InGaZnO4 (R3m) containing 1.4×10²¹ cm⁻³ of Tl_Zn defects (11.1% of Zn sites) (gallium and zinc occupying different crystal layers, neutral dopant superlattice, r2SCAN cell parameters of the undoped host, SOC excluded) was studied in r2SCAN (remark: the same calculation in HSE06 missed its lab check), where its optical effective mass along c (undoped host with as many electrons in rigid bands) equals 0.519 m_e and its optical effective mass perpendicular to c (undoped host with as many electrons in rigid bands) equals 0.444 m_e.
Within transition-state theory on HSE06-D3(BJ)//r²SCAN+rVV10, the reaction CH3* → CH2* + H* (decomposition of an adsorbed fragment; the group's H moves to a surface Ga atom that is two bonds from its site, and its C atom bonds to a surface Sb atom that is bonded to its site) at two bonded surface atoms (Ga-CH3 and Sb-H) on otherwise uncovered (110) surface of GaSb (surface supercell of 1.58 nm²) (remark: r2SCAN+rVV10 missed its lab check on barriers; a structure isn't fully relaxed) is found to have a log10 of the rate constant of crossing the barrier in s⁻¹ (400 °C) of -11.3, a log10 of the rate constant of crossing the barrier in s⁻¹ (550 °C) of -6.8 and a log10 of the rate constant of crossing the barrier in s⁻¹ (700 °C) of -3.8.
Within HSE06 on r²SCAN geometries, a Zn atom (bonded to 4 O at 1.90 to 1.99 Å) (the higher in coupling of 2 such) in amorphous In-Zn oxide (In:Zn = 1:2) (defect-free, quenched sample 5) (remark: such values missed their lab check; a learned potential made the glass) is found to have a quadrupole coupling C_Q of ⁶⁷Zn of 14.2 MHz.
a supported Sn_3 cluster on a single layer of MoSe2 (lowest total energy among the structures sampled, no cluster-surface reaction) was studied in rev-vdW-DF2 (remark: the same calculation in r2SCAN+rVV10 missed its lab check; the program warned about an electronic state), where its binding energy per atom against free atoms (positive if bound) equals 2.28 eV.
A Y atom (in C12H14Y; bonded to 10 C, and to 2 O of the surface) of the adsorbed product of the step O-H* + Y(MeCp)3 → O-Y(MeCp)2* + MeCpH on α-cristobalite SiO2(101) with 4.9 single silanols per nm² (coverage 0.61 per nm²) was studied in HSE06 ΔSCF on r²SCAN+rVV10 geometries (remark: not checked against measurements; the product may have lower forms; less sure for a transition metal in a compound), where its core-level Y 3d5/2 binding-energy shift (relative to Y bonded to 15 C in gaseous Y(MeCp)3) equals -0.10 eV.
Within HSE06, O interstitial near the polar-face interfaces of SiO2 on 4H-SiC, model 3 (2.8 Å into a-SiO2 from interface 1 (Si-face 4H-SiC(0001)/SiO2), coordinated by 2 Si in charge state 0, by 2 Si in charge state -2) (remark: one site in one model) is found to have a net spin moment (charge state -2) of 0.00 μB, a length of the O atom's shortest bond, to Si (charge state -2) of 1.674 Å and an intrinsic atomic orbital (IAO) charge of the O atom (charge state -2) of -0.95 e.
Al(CH3CH(CH2)CH3)3 adsorbed on Al/Cu-terminated η2-CuAl(001) (axes b < c < a) was studied in RPBE//rev-vdW-DF2 (remark: the same calculation in rev-vdW-DF2 missed its lab check; a pose with a barely broken bond is lower; some starts fell apart, so it may be short-lived), where its adsorption energy (negative if bound) equals 0.16 eV and its formation energy (against Al(s), CH4(g) and H2(g)) equals 9.81 eV.
Within r2SCAN, a Zn atom (bonded to 4 O; to 3 O without the defect; 3.16 Å from the defect) at interstitial H (charge +1; as a hydroxyl; nearest metals Zn at 2.4 Å, Zn at 2.5 Å, Zn at 2.6 Å, Zn at 3.2 Å and Zn at 3.2 Å) in amorphous GaZnO_x (Ga/Zn = 1/2) (remark: not checked against measurements; a learned potential made the glass; without the cell's charged background, about 0.2 eV higher per unit of positive charge; with the core hole its sign may differ) is found to have an initial-state Zn 1s binding-energy shift (relative to its element's mean in the defect-free film) of 0.21 eV and an initial-state Zn 1s binding-energy shift (relative to the same atom without the defect) of -0.21 eV.
Within r2SCAN, a Si dangling bond (backed by three N) after O addition, near the interface of Si3N4 on the polar faces of Al0.25Ga0.75N (interface 2 between Al0.25Ga0.75N (N face, (000-1)) and amorphous Si3N4, 1.0 Å into the Si3N4) (remark: one site in one model; the site was built around H, so may be tight; a lower structure may be missing; the passivant also bonds to other atoms; not checked against measurements) is found to have a binding energy (positive if bound) relative to a free O atom (charge 0 before and after) of 5.81 eV, a binding energy (positive if bound) relative to a free O atom (charge -1 before and after) of 8.12 eV, a binding energy (positive if bound) relative to a free O atom (Fermi level at mid-gap of Al0.25Ga0.75N) of 5.55 eV and a binding energy (positive if bound) relative to a free O atom (Fermi level at the CBM of Al0.25Ga0.75N) of 8.09 eV.
Within PBE0-D3(BJ) on r²SCAN+rVV10 geometries, one CH4 molecule in GeS2 glass (remark: not checked against measurements; a learned potential made the glass) is found to have a solution energy at the lowest site (from the free gas, negative if bound, median over 5 cells) of -0.32 eV.
The reaction C=C + NH3 → C(NH2)-CH of one molecule with one C=C bond in amorphous C96H54 (a-C:H, [H] = 36 at.%) (at one 1.34 Å bond picked as typical, with the attacked C bonded to 1 H and 2 C, and the double bond's other C to 3 C at angles of 117° and 126° to the bond) was studied in r²SCAN on r²SCAN+rVV10 geometries (remark: the same calculation in r2SCAN+rVV10 missed its lab check on reaction energies; the glass is a bond-switching model), where its reaction energy (from the free gas and the empty glass, negative if favourable) equals 1.57 eV.
Within HSE06, B on the Mg site next to N on the O site in MgO (magnesium monoxide) (charge +1, spin 1/2, about Cs symmetry, nucleus: Mg with 5 O at 1.99 to 2.18 Å, 1 N at 2.23 Å and 1 B at 2.46 Å, 2.23 Å from the atom with the most spin, mean of 2 alike) (remark: this charge is never the stable one; the isotropic part lacks core polarization) is found to have an isotropic ²⁵Mg hyperfine coupling a of 0.96 MHz and an axial ²⁵Mg hyperfine coupling b (A∥ = a + 2b) of -0.79 MHz.
a near-interface W vacancy in the amorphous Al2O3/monolayer WSe2 stack (3.2 Å into the monolayer WSe2 from interface 2, at a site bonded to 6 Se, Fermi level at the VBM of monolayer WSe2, against bcc W) was studied in r²SCAN+rVV10 (remark: one site in one model; includes a wider rearrangement of the stack; the carrier is trapped on other atoms nearby; not converged with the cell's size; a broken-symmetry spin state; not checked against measurements), where its formation energy (charge -3) equals 7.68 eV.
Within r²SCAN on HSE06 geometries, Ga on the Sn site next to Nb on the Sn site in tetragonal rutile tin(IV) oxide (charge +1, spin 1/2, about Cs symmetry, nucleus: Ga with 5 O at 1.91 to 2.17 Å, part of the defect, 2.17 Å from the atom with the most spin) (remark: the isotropic part lacks core polarization; in a test radical the isotropic part was over 25% off the all-electron value) is found to have an isotropic ⁶⁹Ga hyperfine coupling a of -39.6 MHz and an axial ⁶⁹Ga hyperfine coupling b (A∥ = a + 2b) of 0.89 MHz.
Within ωB97M-V//r²SCAN+rVV10, HBr adsorbed on bare 4H-SiC(11-20) (molecular adsorption, coverage 0.93 nm⁻²) (remark: the same calculation in r2SCAN+rVV10 missed its lab check; at best metastable, as a reacted form is lower in r2SCAN+rVV10) is found to have an adsorption energy (negative if bound) of -0.60 eV.
the vapor-phase protolysis RhCp(CO)2 + HBr → RhBr(CO)2 + C5H6 was studied in PBE0-D3(BJ)//ωB97X-D3(BJ) (remark: the same calculation in ωB97M-V missed its lab check on activation energies; a lower saddle may exist), where its activation enthalpy at 298 K (from separated reactants, singlet path) equals 80.9 kJ/mol.
N replacing O, plus added H, near the interface of an amorphous Al2O3 layer on amorphous In3GaZn2O8 (2.4 angstroms inside the In3GaZn2O8 (amorphous) from interface 1) was studied in HSE06 (remark: one site in one model; includes a wider rearrangement of the stack; not checked against measurements), where its binding energy (positive if bound) relative to a free H atom (charge +3 before and after) equals 3.47 eV and its binding energy (positive if bound) relative to a free H atom (charge +2 before and after) equals 3.69 eV.
A Zn atom (neighbours O at 1.87, 1.89 and 1.91 Å; nearest metal Ga at 2.91 Å; 3.47 Å from the defect) at an O vacancy (charge +2; the missing O was bonded to 3 Ga; nearest metals Ga at 1.9 Å, Ga at 1.9 Å, Ga at 2.1 Å, Ga at 3.2 Å and Zn at 3.5 Å) in amorphous Ga-Zn oxide (Ga:Zn = 2:1) was studied in LAK on r²SCAN geometries (remark: such values missed their lab check; a learned potential made the glass; includes a lasting rearrangement of the glass), where its quadrupole coupling C_Q of ⁶⁷Zn equals 54.1 MHz and its field-gradient asymmetry η equals 0.22.
Within r2SCAN, B1-phase Zn0.67Mg0.33O with Sn occupying 4.17% of the cation sites and 4.17% of the cation sites vacant for charge compensation (cell and ions relaxed to zero stress, single Zn28Mg16Sn2O48 SQS cell) (remark: the same calculation in HSE06 missed its lab check) is found to have a computed band gap (counting any defect levels) of 2.3 eV.
A surface Rh atom (bonded to 9 Rh, and to Ta of the adsorbate; 0.1 Å above the adsorbate-free surface's top heavy atom) beside the adsorbed product of the step TaCl5 → TaCl4* + Cl* on Rh(111) (clean surface) (adsorbate coverage of 1.01 per nm²) was studied in RPBE ΔSCF on r²SCAN+rVV10 geometries (remark: its lab check passed, but had no case like this; the product may have lower forms), where its core-level Rh 3d5/2 binding energy (from the Fermi level, calibrated to one measured line) equals 307.33 eV and its core-level Rh 3d5/2 binding-energy shift (relative to the substrate's own line) equals 0.11 eV.
Within HSE06, C on O's site next to a vacancy of O in monoclinic HfO2 [P21/c] (on the O site with 4 Hf neighbours at a mean 2.20 Å and the O site with 3 Hf neighbours at a mean 2.08 Å, net spin 0 μB at charge +2 and 1 μB at charge +1, in a metastable form at charge +1) (remark: it has rearranged away from the named sites; one charge is never the lowest (negative U); one vibration describes it poorly; such barriers missed their lab check, and real ones can be far lower) is found to have a Marcus capture barrier (electron capture at charge +2) of 0.00 eV.
the second intermediate in the aqueous cleavage of the Si-H bond of SiH(CH3)2-H (a cluster model of hydrogen-rich SiC or SiCO) by F⁻ (3 further explicit waters, etchant at 1 mol/L, associative path; at this point: with the bond broken and a new group on the center) was studied in B3LYP-D4/C-PCM, where its Si-H distance (bond to the leaving group) equals 4.243 Å, its Si-F distance (new bond) equals 1.654 Å and its angle between the new bond and the bond to the leaving group equals 74 degrees.
the reaction Ir(cod)(Cp)* → Ir(cyclo[CCHCHCHCH])(cod)* + H* on Ir(211) precovered with 5.5 H per nm² (1.82 nm² cell, cod: 1,5-cyclooctadiene) was studied in optB88-vdW//rev-vdW-DF2 (remark: the same calculation in rev-vdW-DF2 missed its lab check on clean surfaces' barriers; the barrier may be far too high, as the path may not begin at the reactant's lowest pose), where its energy of the transition state relative to the gas-phase reactant equals -1.65 eV.
the proton-transfer transition state of the gas-phase ligand exchange Ga(CH3)3 + CH3C(O)OH → Ga(CH3C(O)O)(CH3)2 + CH4 (reaction path with 2S+1 = 1) was studied in ωB97X-D3(BJ), where its magnitude of the imaginary frequency equals 1189 cm-1 and its total Hirshfeld charge on the first reactant's atoms equals 0.02 e.
A C atom (bonded to H and 2 O) of intact adsorbed HCOOH on clean InP(110) (adsorbate coverage of 0.68 per nm²) was studied in r²SCAN ΔSCF on r²SCAN+rVV10 geometries (remark: not checked against measurements; less sure, as electrons probably drifted into a level that the hole pulls down), where its core-level C 1s binding-energy shift (relative to C bonded to H and 2 O in gaseous HCOOH) equals -2.18 eV and its final-state (screening) part of the C 1s shift (relative to C bonded to H and 2 O in gaseous HCOOH) equals -3.37 eV.
Within r²SCAN+rVV10 on r²SCAN geometries, an extra Pd atom in hydrogenated amorphous silicon carbonitride (SiCN:H) with 39% H (charge +2, Fermi level at mid-gap, mean over cells' lowest sites) (remark: not checked against measurements; the glass is a bond-switching model; the glass settled further in some cells) is found to have a solution energy (against bulk Pd) of 4.04 eV and a solution energy (against a free Pd atom) of -0.40 eV.
Cl solute diffusion along the fcc-Cu Σ7 (321)/[-111] symmetric tilt GB was studied in r2SCAN (remark: this method missed its lab check), where its activation energy including any defect formation (along [-111]) equals 0.98 eV and its activation energy including any defect formation (along [1-45]) equals 0.98 eV.
Within r²SCAN+rVV10, the etch step *AlCl + HCl(g) → *AlCl-Cl + H (on 1 Cl) (HCl splitting its H-Cl bond; once the site has reacted with 1 HCl) on bare amorphous Al2O3 (at a site with one Al that starts bonded to O at 1.71, O at 1.79, O at 1.82 and Cl at 2.11 Å, 1.11 nm² cell) (remark: one patch of a glass that a learned potential made) is found to have a zero-point correction to the activation barrier (from the adsorbed state) of -0.05 eV, a zero-point correction to the transition-state energy (relative to the separated reactants) of 0.01 eV and a zero-point correction to the adsorption energy before reaction of 0.06 eV.
Within PBEsol on HSE06 geometries, Si on the Zr site next to Sr on the Zr site in m-zirconium(IV) oxide (charge -1, spin 1/2, about C1 symmetry, nucleus: Sr with 8 O at 2.27 to 3.05 Å, part of the defect, 4.59 Å from the atom with the most spin) (remark: this charge is never the stable one; the isotropic part lacks core polarization) is found to have an isotropic ⁸⁷Sr hyperfine coupling a of -2.62 MHz and an axial ⁸⁷Sr hyperfine coupling b (A∥ = a + 2b) of -1.61 MHz.
Within HSE06, Ge on Al's site next to Hf on Al's site in wurtzite AlN [P63mc] (in its lowest form at each charge) (remark: not checked against measurements) is found to have a change in formation energy at a hydrostatic volume change of -1.5% (charge 0) of 291 meV, a change in formation energy at a hydrostatic volume change of +1.5% (charge 0) of -284 meV, a change in formation energy at -2% biaxial strain in the (001) plane (charge 0) of 472 meV, a change in formation energy at +2% biaxial strain in the (001) plane (charge 0) of -486 meV, a change in formation energy at -1% strain under uniaxial stress along [100] in the most favourable orientation (charge 0) of 74 meV and a change in formation energy at +1% strain under uniaxial stress along [100] in the most favourable orientation (charge 0) of -102 meV.
A Cl atom (bonded to W, and to Ni of the surface; one of 2 alike) of intact adsorbed WCl5 on clean (010) face of orthorhombic NiSi (Pnma, shortest axis b) (adsorbate coverage of 0.89 per nm²) was studied in RPBE ΔSCF on r²SCAN+rVV10 geometries (remark: not checked against measurements; the thin slab distorts; the surface is metastable, as it has a lower form; at best metastable, as a reacted form is lower), where its core-level Cl 2p3/2 binding-energy shift (relative to Cl bonded to H in gaseous HCl, after adding the adsorbate-free surface's work function) equals -4.58 eV.
An In atom (bonded to 6 O; 3.87 Å from the defect) at an O vacancy (charge +2; the missing O was bonded to 2 In and 2 Zn; nearest metals Zn at 2.2 Å, In at 2.5 Å, Zn at 2.6 Å, In at 2.7 Å and Zn at 3.6 Å) in amorphous In-Ga-Zn-O (In:Ga:Zn = 3:1:1) was studied in LAK on r²SCAN geometries (remark: such values missed their lab check, which had only other elements; a learned potential made the glass), where its quadrupole coupling C_Q of ¹¹⁵In equals 139 MHz.